First-principles data

- VMo2O6 (P42/mnm), (1 0 1)-oriented surface: r2SCAN WF 5.45 eV
- Cu2BeGeSe4 (I-42m), (1 0 2)-oriented surface: r2SCAN WF 5.42 eV